First-principles data

## PtNi2 [Cmcm]
DFT (PBEsol) results
DOS within ~0.2 eV of E_F: 1.494 states/eV per atom
spin polarisation near the Fermi level: -63.02 %
largest on-site spin moment: 0.736 Bohr magnetons